Relaxed structures from a DFT study of Ge on B's site at the B core of the 30° Shockley partial in BAs (F-43m)

They can include metastable forms and reference structures, such as a clean host or a free molecule. Learned potentials proposed many of the starting structures, and made any amorphous part.

The defect in the perfect supercell (As288B287Ge, charge +1), relaxed in r2SCAN:
576
Lattice="17.5808 -16.5754 0 17.5808 16.5754 0 0 0 13.5337" pbc="T T T"
As 17.582 -14.501 0
B 19.535 -13.814 0
As 13.674 -11.736 0.001
As 19.531 -11.743 0.001
B 21.484 -11.055 0.001
B 15.628 -11.048 0
As 9.767 -8.976 0
As 15.625 -8.977 0
As 21.477 -8.983 0.002
B 11.72 -8.286 0
B 17.578 -8.288 0
B 23.43 -8.295 0.005
As 11.72 -6.215 0
As 17.575 -6.216 0
As 23.396 -6.218 0.019
B 7.816 -5.525 0
B 13.673 -5.526 0
B 19.526 -5.525 0.002
B 25.338 -5.521 0.035
As 7.815 -3.454 0
As 13.673 -3.455 0
As 19.529 -3.453 0
As 25.382 -3.444 0
As 31.263 -3.444 0.008
B 3.91 -2.762 0
B 9.768 -2.764 0
B 15.626 -2.765 0
B 21.482 -2.76 0.001
B 27.326 -2.71 0.035
As 3.909 -0.691 0
As 9.768 -0.693 0
As 15.627 -0.694 0
As 21.484 -0.688 0
As 33.214 -0.684 0.001
As 27.335 -0.647 0.019
B 0.005 0.002 0.001
B 5.862 -0.003 0
B 11.721 -0.004 0
B 17.58 -0.002 0
B 23.437 0.005 0.001
B 29.304 0.014 0.005
As 5.859 2.068 0
As 11.722 2.067 0
As 17.582 2.07 0
As 23.439 2.077 0
As 29.302 2.084 0.002
B 7.814 2.756 0.001
B 13.676 2.755 -0.001
B 19.534 2.762 0
B 25.391 2.77 0.001
B 31.258 2.769 0.001
As 7.81 4.826 0.001
As 13.679 4.825 0.001
As 19.536 4.834 0
As 25.393 4.841 0
B 9.766 5.515 0.001
B 15.631 5.52 0
B 21.488 5.526 0
B 27.347 5.529 0
As 9.762 7.586 0.008
As 15.636 7.591 0.002
As 21.491 7.598 0
B 11.738 8.23 0.027
B 17.587 8.286 0
B 23.443 8.29 0
As 17.592 10.358 0.001
As 23.444 10.361 0
B 13.734 11.054 0.026
B 19.542 11.051 -0.001
As 19.539 13.123 0
B 15.636 13.817 0.001
As 11.838 10.277 0.195
B 16.605 -13.811 1.692
As 16.603 -11.74 1.692
As 22.462 -11.744 1.692
B 18.556 -11.051 1.692
B 12.697 -11.047 1.692
As 12.696 -8.976 1.692
As 18.552 -8.98 1.693
As 24.411 -8.984 1.694
B 8.791 -8.286 1.692
B 14.649 -8.287 1.692
B 20.504 -8.289 1.694
As 8.792 -6.215 1.691
As 14.648 -6.216 1.692
As 20.493 -6.217 1.698
As 26.364 -6.223 1.699
B 10.744 -5.525 1.691
B 16.6 -5.526 1.692
B 22.438 -5.523 1.706
B 28.32 -5.521 1.747
As 4.887 -3.453 1.691
As 10.744 -3.454 1.691
As 16.602 -3.455 1.692
As 22.455 -3.451 1.694
As 28.329 -3.444 1.699
B 6.839 -2.763 1.692
B 12.697 -2.764 1.691
B 18.554 -2.763 1.692
B 24.41 -2.757 1.696
B 30.282 -2.755 1.697
As 0.981 -0.689 1.693
As 6.838 -0.693 1.692
As 12.698 -0.694 1.691
As 18.556 -0.691 1.692
As 24.412 -0.683 1.694
As 30.28 -0.682 1.694
B 2.934 0 1.692
B 8.791 -0.004 1.692
B 14.651 -0.004 1.691
B 20.508 0.001 1.692
B 26.36 0.024 1.706
B 32.235 0.004 1.693
As 2.931 2.071 1.692
As 8.79 2.067 1.692
As 14.653 2.066 1.692
As 20.51 2.073 1.692
As 26.366 2.09 1.698
As 32.233 2.076 1.692
B 4.884 2.76 1.692
B 10.744 2.755 1.692
B 16.605 2.759 1.691
B 22.463 2.765 1.692
B 28.323 2.77 1.694
As 10.745 4.825 1.695
As 16.608 4.83 1.692
As 22.465 4.837 1.692
As 28.324 4.841 1.693
B 6.835 5.52 1.693
B 12.705 5.498 1.702
B 18.56 5.524 1.692
B 24.417 5.529 1.692
As 12.714 7.558 1.714
As 18.563 7.595 1.692
As 24.419 7.6 1.691
B 8.785 8.281 1.697
B 14.662 8.28 1.696
B 20.515 8.288 1.692
As 14.693 10.356 1.714
As 20.517 10.36 1.692
B 16.633 11.052 1.702
B 22.469 11.051 1.691
As 16.613 13.125 1.695
B 18.564 13.815 1.692
As 17.582 -14.502 3.384
B 19.535 -13.813 3.384
As 13.673 -11.738 3.384
As 19.533 -11.742 3.384
B 21.486 -11.052 3.384
B 15.626 -11.049 3.384
As 9.767 -8.975 3.384
As 15.624 -8.978 3.384
As 21.483 -8.98 3.384
B 11.72 -8.286 3.383
B 17.577 -8.288 3.384
B 23.436 -8.289 3.385
As 11.719 -6.215 3.383
As 17.573 -6.216 3.385
As 23.432 -6.217 3.386
B 7.816 -5.525 3.383
B 13.672 -5.526 3.383
B 19.523 -5.525 3.387
B 25.387 -5.523 3.386
As 7.815 -3.454 3.383
As 13.673 -3.455 3.383
As 19.529 -3.453 3.384
As 25.391 -3.451 3.384
As 31.261 -3.45 3.387
B 3.912 -2.762 3.384
B 9.768 -2.764 3.383
B 15.626 -2.765 3.383
B 21.482 -2.759 3.385
B 27.343 -2.756 3.386
As 3.91 -0.691 3.384
As 9.768 -0.694 3.383
As 15.627 -0.695 3.383
As 21.483 -0.688 3.384
As 27.346 -0.681 3.386
As 33.212 -0.688 3.384
B 0.003 0.002 3.384
B 5.862 -0.001 3.384
B 11.721 -0.005 3.383
B 17.58 -0.002 3.383
B 23.436 0.004 3.385
B 29.301 0.006 3.385
As 5.861 2.07 3.384
As 11.722 2.066 3.384
As 17.582 2.069 3.383
As 23.439 2.077 3.384
As 29.301 2.078 3.384
B 13.678 2.75 3.386
B 7.814 2.759 3.384
B 19.534 2.762 3.383
B 25.39 2.773 3.387
B 31.255 2.765 3.384
As 7.813 4.83 3.384
As 13.682 4.817 3.389
As 19.537 4.833 3.383
As 25.392 4.842 3.385
B 9.767 5.519 3.384
B 15.632 5.518 3.385
B 21.489 5.526 3.383
B 27.347 5.529 3.384
As 9.767 7.59 3.387
As 15.638 7.59 3.387
As 21.491 7.598 3.383
B 11.722 8.279 3.389
B 17.589 8.286 3.385
B 23.443 8.29 3.383
As 11.726 10.356 3.414
As 17.6 10.358 3.389
As 23.445 10.361 3.383
B 13.683 11.053 3.389
B 19.547 11.051 3.386
As 19.541 13.123 3.384
B 15.633 13.816 3.384
B 16.605 -13.812 5.075
As 16.603 -11.74 5.075
As 22.463 -11.743 5.075
B 18.556 -11.051 5.075
B 12.696 -11.048 5.075
As 12.696 -8.977 5.075
As 18.554 -8.979 5.075
As 24.414 -8.981 5.075
B 8.791 -8.285 5.075
B 14.648 -8.287 5.075
B 20.507 -8.288 5.075
As 8.791 -6.215 5.075
As 14.646 -6.216 5.075
As 20.504 -6.216 5.075
As 26.367 -6.218 5.075
B 10.744 -5.525 5.075
B 16.597 -5.526 5.075
B 22.457 -5.524 5.075
B 28.32 -5.522 5.075
As 4.888 -3.453 5.075
As 10.744 -3.454 5.075
As 16.601 -3.454 5.075
As 22.46 -3.452 5.075
As 28.325 -3.448 5.075
B 6.84 -2.763 5.075
B 12.697 -2.765 5.075
B 18.553 -2.762 5.075
B 24.413 -2.759 5.075
B 30.279 -2.758 5.075
As 0.98 -0.689 5.075
As 6.839 -0.692 5.075
As 12.698 -0.695 5.075
As 18.555 -0.691 5.075
As 24.415 -0.687 5.075
As 30.279 -0.686 5.075
B 2.933 0 5.075
B 8.792 -0.003 5.075
B 14.652 -0.008 5.075
B 20.507 0.002 5.075
B 26.367 0.006 5.075
B 32.233 0.003 5.075
As 2.931 2.072 5.075
As 8.791 2.068 5.075
As 14.655 2.06 5.075
As 20.51 2.073 5.075
As 26.369 2.079 5.075
As 32.232 2.075 5.075
B 4.884 2.761 5.075
B 10.745 2.757 5.075
B 16.606 2.757 5.075
B 22.462 2.766 5.075
B 28.323 2.767 5.075
As 10.745 4.828 5.075
As 16.61 4.828 5.075
As 22.464 4.837 5.075
As 28.324 4.839 5.075
B 6.836 5.522 5.075
B 12.7 5.514 5.075
B 18.562 5.523 5.075
B 24.416 5.532 5.075
As 12.703 7.586 5.075
As 18.566 7.594 5.075
As 24.418 7.601 5.075
B 8.787 8.285 5.075
B 14.656 8.284 5.075
B 20.517 8.288 5.075
As 14.663 10.358 5.075
As 20.523 10.36 5.075
B 16.616 11.051 5.075
B 22.473 11.051 5.075
As 16.611 13.123 5.075
B 18.563 13.814 5.075
As 11.726 10.356 6.736
As 17.582 -14.502 6.766
B 19.535 -13.813 6.766
As 13.673 -11.738 6.766
As 19.533 -11.742 6.766
B 21.486 -11.052 6.766
B 15.626 -11.049 6.766
As 9.767 -8.975 6.766
As 15.624 -8.978 6.766
As 21.483 -8.98 6.766
B 11.72 -8.286 6.767
B 17.577 -8.288 6.766
B 23.436 -8.289 6.765
As 11.719 -6.215 6.767
As 17.573 -6.216 6.765
As 23.432 -6.217 6.764
B 7.816 -5.525 6.767
B 13.672 -5.526 6.767
B 19.523 -5.525 6.763
B 25.387 -5.523 6.764
As 7.815 -3.454 6.767
As 13.673 -3.455 6.767
As 19.529 -3.453 6.766
As 25.391 -3.451 6.766
As 31.261 -3.45 6.763
B 3.912 -2.762 6.766
B 9.768 -2.764 6.767
B 15.626 -2.765 6.767
B 21.482 -2.759 6.765
B 27.343 -2.756 6.764
As 3.91 -0.691 6.766
As 9.768 -0.694 6.767
As 15.627 -0.695 6.767
As 21.483 -0.688 6.766
As 27.346 -0.681 6.764
As 33.212 -0.688 6.766
B 0.003 0.002 6.766
B 5.862 -0.001 6.766
B 11.721 -0.005 6.767
B 17.58 -0.002 6.767
B 23.436 0.004 6.765
B 29.301 0.006 6.765
As 5.861 2.07 6.766
As 11.722 2.066 6.766
As 17.582 2.069 6.767
As 23.439 2.077 6.766
As 29.301 2.078 6.766
B 13.678 2.75 6.764
B 7.814 2.759 6.766
B 19.534 2.762 6.767
B 25.39 2.773 6.763
B 31.255 2.765 6.766
As 7.813 4.83 6.766
As 13.682 4.817 6.761
As 19.537 4.833 6.767
As 25.392 4.842 6.765
B 9.767 5.519 6.766
B 15.632 5.518 6.765
B 21.489 5.526 6.767
B 27.347 5.529 6.766
As 9.767 7.59 6.763
As 15.638 7.59 6.763
As 21.491 7.598 6.767
B 11.722 8.279 6.761
B 17.589 8.286 6.765
B 23.443 8.29 6.767
As 17.6 10.358 6.761
As 23.445 10.361 6.767
B 13.683 11.053 6.761
B 19.547 11.051 6.764
As 19.541 13.123 6.766
B 15.633 13.816 6.766
B 22.438 -5.523 8.444
B 28.32 -5.521 8.403
B 26.36 0.024 8.444
B 12.705 5.498 8.448
As 12.714 7.558 8.435
As 14.693 10.356 8.435
B 16.633 11.052 8.448
B 16.605 -13.811 8.458
As 16.603 -11.74 8.458
As 22.462 -11.744 8.458
B 18.556 -11.051 8.458
B 12.697 -11.047 8.458
As 12.696 -8.976 8.458
As 18.552 -8.98 8.457
As 24.411 -8.984 8.456
B 8.791 -8.286 8.459
B 14.649 -8.287 8.458
B 20.504 -8.289 8.456
As 8.792 -6.215 8.459
As 14.648 -6.216 8.458
As 20.493 -6.217 8.452
As 26.364 -6.223 8.451
B 10.744 -5.525 8.459
B 16.6 -5.526 8.458
As 4.887 -3.453 8.459
As 10.744 -3.454 8.459
As 16.602 -3.455 8.458
As 22.455 -3.451 8.456
As 28.329 -3.444 8.451
B 6.839 -2.763 8.459
B 12.697 -2.764 8.459
B 18.554 -2.763 8.458
B 24.41 -2.757 8.454
B 30.282 -2.755 8.453
As 0.981 -0.689 8.457
As 6.838 -0.693 8.458
As 12.698 -0.694 8.459
As 18.556 -0.691 8.458
As 24.412 -0.683 8.456
As 30.28 -0.682 8.456
B 2.934 0 8.458
B 8.791 -0.004 8.458
B 14.651 -0.004 8.459
B 20.508 0.001 8.458
B 32.235 0.004 8.457
As 2.931 2.071 8.458
As 8.79 2.066 8.458
As 14.653 2.066 8.458
As 20.51 2.073 8.459
As 26.366 2.09 8.452
As 32.233 2.076 8.458
B 4.884 2.76 8.458
B 10.744 2.755 8.458
B 16.605 2.759 8.459
B 22.463 2.765 8.458
B 28.323 2.77 8.456
As 10.745 4.825 8.455
As 16.608 4.83 8.458
As 22.465 4.837 8.458
As 28.324 4.841 8.457
B 6.835 5.52 8.457
B 18.56 5.524 8.459
B 24.417 5.529 8.458
As 18.563 7.595 8.458
As 24.419 7.6 8.459
B 8.785 8.281 8.453
B 14.662 8.28 8.454
B 20.515 8.288 8.459
As 20.517 10.36 8.458
B 22.469 11.051 8.459
As 16.613 13.124 8.455
B 18.564 13.815 8.458
As 11.838 10.277 9.955
As 17.582 -14.501 10.149
B 19.535 -13.814 10.15
As 13.674 -11.736 10.149
As 19.531 -11.743 10.149
B 21.484 -11.055 10.149
B 15.628 -11.048 10.15
As 15.625 -8.977 10.15
As 21.477 -8.983 10.148
B 17.578 -8.288 10.15
B 23.43 -8.295 10.145
As 17.575 -6.216 10.15
As 23.396 -6.218 10.131
B 19.526 -5.525 10.149
B 25.338 -5.521 10.115
As 19.529 -3.453 10.15
As 25.382 -3.444 10.15
As 31.263 -3.444 10.142
B 21.482 -2.76 10.149
B 27.326 -2.71 10.115
As 21.484 -0.688 10.15
As 33.214 -0.684 10.149
As 27.335 -0.647 10.131
B 0.005 0.002 10.149
B 5.862 -0.003 10.15
B 23.437 0.005 10.149
B 29.304 0.014 10.145
As 5.859 2.068 10.15
As 23.439 2.077 10.15
As 29.302 2.084 10.148
B 7.814 2.756 10.149
B 25.391 2.77 10.149
B 31.258 2.769 10.149
As 7.81 4.826 10.149
As 13.679 4.825 10.149
As 25.393 4.841 10.15
B 9.766 5.515 10.149
B 15.631 5.52 10.15
B 27.347 5.529 10.15
As 9.762 7.586 10.142
As 15.636 7.591 10.148
B 11.738 8.23 10.123
B 17.587 8.286 10.15
As 17.592 10.358 10.149
B 13.734 11.054 10.123
B 15.636 13.817 10.149
As 9.767 -8.976 10.15
B 11.72 -8.286 10.15
As 11.72 -6.215 10.15
B 7.816 -5.525 10.15
B 13.673 -5.526 10.15
As 7.815 -3.454 10.15
As 13.673 -3.455 10.15
B 3.91 -2.762 10.15
B 9.768 -2.764 10.15
B 15.626 -2.765 10.15
As 3.909 -0.691 10.15
As 9.768 -0.693 10.15
As 15.627 -0.694 10.15
B 11.721 -0.004 10.15
B 17.58 -0.002 10.15
As 11.722 2.067 10.15
As 17.582 2.07 10.15
B 13.676 2.755 10.151
B 19.534 2.762 10.15
As 19.536 4.834 10.15
B 21.488 5.526 10.15
As 21.491 7.598 10.15
B 23.443 8.29 10.15
As 23.444 10.361 10.15
B 19.542 11.051 10.15
As 19.539 13.123 10.15
B 16.61 -13.805 11.842
As 22.453 -11.755 11.842
As 16.606 -11.736 11.842
B 12.697 -11.047 11.842
B 18.558 -11.049 11.842
As 12.697 -8.976 11.842
As 18.554 -8.978 11.842
As 24.386 -9.015 11.842
B 8.791 -8.286 11.842
B 14.65 -8.287 11.842
B 20.506 -8.288 11.842
As 26.138 -6.298 11.842
As 8.792 -6.215 11.842
As 14.648 -6.216 11.842
As 20.498 -6.216 11.842
B 10.744 -5.525 11.842
B 16.6 -5.526 11.842
B 22.449 -5.523 11.842
Ge 28.323 -5.524 11.842
As 4.886 -3.453 11.842
As 10.744 -3.454 11.842
As 16.602 -3.454 11.842
As 22.455 -3.451 11.842
As 28.324 -3.206 11.842
B 6.839 -2.763 11.842
B 12.697 -2.764 11.842
B 18.554 -2.763 11.842
B 24.407 -2.755 11.842
B 30.32 -2.711 11.842
As 0.979 -0.691 11.842
As 6.838 -0.692 11.842
As 12.698 -0.694 11.842
As 18.556 -0.691 11.842
As 24.412 -0.682 11.842
As 30.302 -0.648 11.842
B 2.931 -0.002 11.842
B 8.791 -0.003 11.842
B 14.651 -0.004 11.842
B 20.509 0.001 11.842
B 26.364 0.015 11.842
B 32.25 0.022 11.842
As 2.928 2.067 11.842
As 8.791 2.068 11.842
As 14.653 2.066 11.842
As 20.51 2.073 11.842
As 26.368 2.085 11.842
As 32.24 2.088 11.842
B 4.88 2.753 11.842
B 10.744 2.757 11.842
B 16.605 2.759 11.842
B 22.463 2.765 11.842
B 28.324 2.769 11.842
As 10.745 4.828 11.842
As 16.608 4.83 11.842
As 22.465 4.837 11.842
As 28.324 4.84 11.842
B 6.823 5.499 11.842
B 12.7 5.514 11.842
B 18.56 5.524 11.842
B 24.417 5.529 11.842
As 12.71 7.586 11.842
As 18.563 7.595 11.842
As 24.419 7.6 11.842
B 8.757 8.231 11.842
B 14.661 8.281 11.842
B 20.515 8.288 11.842
As 14.665 10.352 11.842
As 20.517 10.36 11.842
B 16.615 11.051 11.842
B 22.469 11.051 11.842
As 16.609 13.123 11.842
B 18.562 13.813 11.842
